Calculated properties

Compound & Case & Method & Remark & Smallest-magnitude principal value of the ⁶⁹Ga hyperfine tensor [MHz] & Intermediate-magnitude principal value of the ⁶⁹Ga hyperfine tensor [MHz] & ⁶⁹Ga principal hyperfine coupling constant (largest in magnitude) [MHz] \\
\hline
GaN & substitutional Al on the Ga site next to a Ga monovacancy, charge -2, spin 1/2, about C1 symmetry, nucleus: Ga with 4 N at 1.92 to 1.96 Å, 1.92 Å from the atom with the most spin & HSE06 hybrid DFT & the isotropic part lacks core polarization & -101 & -104 & -104 \\